First-principles data

bare GaAs(110) surface, surface As atom (bonded to H and 3 Ga; 0.4 Å below the adsorbate-free surface's top heavy atom) beside reacted HBr (split into Br (on Ga) and H (on As)), adsorbed at a surface density of 0.74 × 10¹⁴ per cm² / r2SCAN ΔSCF on r2SCAN+rVV10 geometries (remark: its lab check passed, but had no case like this; other products may be lower) / ΔBE(As 3d5/2) vs. the substrate peak 0.82 eV / initial-state contribution to the substrate-referenced arsenic 3d5/2 binding-energy shift 0.47 eV / final-state relaxation term in BE(As 3d5/2) − BE(substrate As 3d5/2) 0.35 eV